Computed values

GGA-PBEsol run on tetragonal Mn₅Nb₄Zr(101) slab (P4/mmm), 9.0 Å film finished: surface formation energy = 2.95 J/m²
GGA-PBEsol run on PtNi2CuAl2 (P4mm), (110) surface, 8.2 Å film finished: work function = 4.95 eV